DFT results

Formula; Symmetry; System; Method; Remark; Result
cubic silicon; Fd3̄m, no. 227; (111) cleavage with Be replacing Si atoms at the fracture plane, 1.95 Be per nm² or 1 per 4 primitive cells of the plane, neutral cell, cut between atomic planes 2.36 Å apart; r²SCAN; -; "cohesive stress at a rigid separation of 0.25 Å 15.9 GPa; cohesive stress at a rigid separation of 0.45 Å 20.0 GPa; cohesive stress at a rigid separation of 0.58 Å 20.6 GPa; cohesive stress at a rigid separation of 0.65 Å 20.5 GPa; cohesive stress at a rigid separation of 0.9 Å 18.7 GPa; cohesive stress at a rigid separation of 1.4 Å 12.3 GPa"
hexagonal silicon carbide; P6₃mc, no. 186; decohesion at a (0001) layer of interstitial hydrogen atoms, 4H polytype, 24.4 H per nm² or 2 per primitive cell of the plane, neutral cell, cut between atomic planes 1.89 Å apart, with Si outermost on one side and C on the other; r²SCAN; the guests by themselves already part the crystal; "cohesive stress at a rigid separation of 0.25 Å 0.26 GPa; cohesive stress at a rigid separation of 0.45 Å 0.33 GPa; cohesive stress at a rigid separation of 0.52 Å 0.35 GPa; cohesive stress at a rigid separation of 0.65 Å 0.33 GPa; cohesive stress at a rigid separation of 0.9 Å 0.26 GPa; cohesive stress at a rigid separation of 1.4 Å 0.22 GPa"
cubic tantalum carbide; Fm3̄m, no. 225; mode I cleavage on (110), cut between atomic planes 1.58 Å apart, with Ta and C outermost on both sides; r²SCAN; r2SCAN probably overstates the clean faces' magnetism; "cohesive stress at a rigid separation of 0.15 Å 28.6 GPa; cohesive stress at a rigid separation of 0.3 Å 44.7 GPa; cohesive stress at a rigid separation of 0.45 Å 52.0 GPa; cohesive stress at a rigid separation of 0.56 Å 53.4 GPa; cohesive stress at a rigid separation of 0.6 Å 53.3 GPa; cohesive stress at a rigid separation of 0.8 Å 49.0 GPa"
trigonal Pd₂Al₃; P3̄m1, no. 164; mode I cleavage on (0001), D513 structure, cut between atomic planes 1.50 Å apart, with Al outermost on both sides; r²SCAN; -; "cohesive stress at a rigid separation of 1.4 Å 13.0 GPa; cohesive stress at a rigid separation of 1.9 Å 6.82 GPa; cohesive stress at a rigid separation of 2.6 Å 2.51 GPa; cohesive stress at a rigid separation of 3.6 Å 0.41 GPa"
cubic iridium; Fm3̄m, no. 225; mode I cleavage on (211), cut between atomic planes 0.78 Å apart; r²SCAN; -; "cohesive stress at a rigid separation of 1.4 Å 22.4 GPa; cohesive stress at a rigid separation of 1.9 Å 13.4 GPa; cohesive stress at a rigid separation of 2.6 Å 5.62 GPa; cohesive stress at a rigid separation of 3.6 Å 1.40 GPa"
Al; Fm-3m; cleavage on the (211) plane, cut between atomic planes 0.81 Å apart; r²SCAN; -; "cohesive stress at a rigid separation of 0.15 Å 7.75 GPa; cohesive stress at a rigid separation of 0.3 Å 12.0 GPa; cohesive stress at a rigid separation of 0.45 Å 13.9 GPa; cohesive stress at a rigid separation of 0.54 Å 14.2 GPa; cohesive stress at a rigid separation of 0.6 Å 14.1 GPa; cohesive stress at a rigid separation of 0.8 Å 12.8 GPa"
tetragonal indium; I4/mmm, no. 139; mode I cleavage on (001), body-centred tetragonal structure, cut between atomic planes 2.52 Å apart; r²SCAN; in r2SCAN the structure is unstable, or nearly so, even before it's strained; "cohesive stress at a rigid separation of 0.15 Å 1.96 GPa; cohesive stress at a rigid separation of 0.3 Å 3.07 GPa; cohesive stress at a rigid separation of 0.45 Å 3.52 GPa; cohesive stress at a rigid separation of 0.6 Å 3.69 GPa; cohesive stress at a rigid separation of 0.65 Å 3.66 GPa; cohesive stress at a rigid separation of 0.8 Å 3.64 GPa"
cubic copper; Fm3̄m, no. 225; (111) cleavage with Li replacing Cu atoms at the fracture plane, 4.52 Li per nm² or 1 per 4 primitive cells of the plane, neutral cell, cut between atomic planes 2.06 Å apart; r²SCAN; -; cohesive stress at a rigid separation of 2.2 Å 4.18 GPa
Fe; Im-3m; cleavage through a sheet of Sb on Fe sites in the (110) plane, 4.55 Sb per nm² or 1 per 4 primitive cells of the plane, neutral cell, cut between atomic planes 1.97 Å apart; PBEsol; -; "cohesive stress at a rigid separation of 0.25 Å 25.9 GPa; cohesive stress at a rigid separation of 0.45 Å 32.1 GPa; cohesive stress at a rigid separation of 0.51 Å 32.4 GPa; cohesive stress at a rigid separation of 0.65 Å 31.4 GPa; cohesive stress at a rigid separation of 0.9 Å 26.4 GPa; cohesive stress at a rigid separation of 1.4 Å 15.5 GPa"
cubic molybdenum; Im3̄m, no. 229; mode I cleavage on (211), cut between atomic planes 1.29 Å apart; r²SCAN; -; "cohesive stress at a rigid separation of 0.15 Å 19.5 GPa; cohesive stress at a rigid separation of 0.3 Å 31.0 GPa; cohesive stress at a rigid separation of 0.45 Å 37.0 GPa; cohesive stress at a rigid separation of 0.6 Å 39.3 GPa; cohesive stress at a rigid separation of 0.66 Å 39.5 GPa; cohesive stress at a rigid separation of 0.8 Å 38.6 GPa"
orthorhombic hafnium disilicide; Cmcm, no. 63; mode I cleavage on (010), C49 structure, axes c < a < b, cut between atomic planes 1.55 Å apart, with Si outermost on both sides; r²SCAN; -; "cohesive stress at a rigid separation of 0.15 Å 14.0 GPa; cohesive stress at a rigid separation of 0.3 Å 23.0 GPa; cohesive stress at a rigid separation of 0.45 Å 27.6 GPa; cohesive stress at a rigid separation of 0.6 Å 28.8 GPa; cohesive stress at a rigid separation of 0.8 Å 27.1 GPa; cohesive stress at a rigid separation of 1.05 Å 22.6 GPa"
cubic nickel monoaluminide; Pm3̄m, no. 221; mode I cleavage on (310), cut between atomic planes 0.90 Å apart, with Ni and Al outermost on both sides; r²SCAN; r2SCAN probably overstates the clean faces' magnetism; "cohesive stress at a rigid separation of 1.05 Å 25.2 GPa; cohesive stress at a rigid separation of 1.4 Å 19.7 GPa; cohesive stress at a rigid separation of 1.9 Å 12.3 GPa; cohesive stress at a rigid separation of 2.6 Å 5.33 GPa; cohesive stress at a rigid separation of 3.6 Å 1.76 GPa"
Co; P63/mmc; cleavage through a sheet of Cu on Co sites in the (0001) plane, 4.78 Cu per nm² or 1 per 4 primitive cells of the plane, neutral cell, cut between atomic planes 1.98 Å apart; PBEsol; -; cohesive stress at a rigid separation of 2.2 Å 5.49 GPa
cubic barium fluoride; Fm3̄m, no. 225; mode I cleavage on (211), fluorite-type structure, cut between atomic planes 1.26 Å apart, with Ba and F outermost on both sides; r²SCAN; -; "cohesive stress at a rigid separation of 1.05 Å 8.34 GPa; cohesive stress at a rigid separation of 1.4 Å 6.82 GPa; cohesive stress at a rigid separation of 1.9 Å 4.73 GPa; cohesive stress at a rigid separation of 2.6 Å 2.65 GPa; cohesive stress at a rigid separation of 3.6 Å 1.16 GPa"
hexagonal ruthenium; P6₃/mmc, no. 194; (0001) cleavage with Be replacing Ru atoms at the fracture plane, 3.95 Be per nm² or 1 per 4 primitive cells of the plane, neutral cell, cut between atomic planes 2.13 Å apart; r²SCAN; -; "cohesive stress at a rigid separation of 0.25 Å 30.0 GPa; cohesive stress at a rigid separation of 0.45 Å 35.9 GPa; cohesive stress at a rigid separation of 0.52 Å 36.2 GPa; cohesive stress at a rigid separation of 0.65 Å 35.4 GPa; cohesive stress at a rigid separation of 0.9 Å 31.0 GPa; cohesive stress at a rigid separation of 1.4 Å 19.3 GPa"
cubic platinum; Fm3̄m, no. 225; mode I cleavage on (110), cut between atomic planes 1.39 Å apart; r²SCAN; a lower, probably false magnetic state was set aside; "cohesive stress at a rigid separation of 0.15 Å 15.4 GPa; cohesive stress at a rigid separation of 0.3 Å 23.3 GPa; cohesive stress at a rigid separation of 0.45 Å 26.8 GPa; cohesive stress at a rigid separation of 0.6 Å 27.7 GPa; cohesive stress at a rigid separation of 0.8 Å 26.6 GPa; cohesive stress at a rigid separation of 1.05 Å 23.2 GPa"